With GGA-PBEsol, we obtain for orthorhombic Ga6AsSb5 (space group Pmm2, orthorhombic) a shear modulus (Hill average) of 30.80 GPa, a Young's modulus (Hill average) of 77.38 GPa, a Poisson's ratio (Hill average) of 0.256, a Vickers hardness (empirical estimate) of 4.651 GPa, a longitudinal speed of sound in a polycrystal of 4.119 km/s and a transverse speed of sound in a polycrystal of 2.358 km/s.
Calculations on tetragonal TiPtAl5 (space group P4/mmm, tetragonal) with GGA-PBEsol yield an elastic constant C33 of 192.3 GPa, an elastic constant C44 of 59.49 GPa, a Poisson's ratio (Hill average) of 0.294, a longitudinal speed of sound in a polycrystal of 5.984 km/s, a transverse speed of sound in a polycrystal of 3.230 km/s and an elastic Debye temperature of 423.8 K.
With GGA-PBEsol, we obtain for tetragonal CoAl3 (space group P4/mmm, tetragonal) a bulk modulus of 111 GPa.
With LDA, we obtain for cubic HgInCl (space group F-43m, cubic) an energy of formation of -0.47 eV/atom.
Calculations on rhombohedral CaLa2ZrO6 (space group R3, rhombohedral) with DD-RSH-CAM yield a computed smallest direct gap of 7.506 eV.
Calculations on cubic Hf3Zn (space group Pm-3m, cubic) with GGA-PBEsol yield a lowest optical phonon at the zone centre (negative if imaginary) of 122.2 cm⁻¹.
With PET-OMAD-S (machine-learned potential), we obtain for rhombohedral Rb2YGaBr6 (space group R-3, rhombohedral) a lowest optical phonon at the zone centre (negative if imaginary) of 12.90 cm⁻¹.
With r²SCAN, we obtain for KCs2P (space group Fm-3m) an energy of formation of -0.19 eV/atom.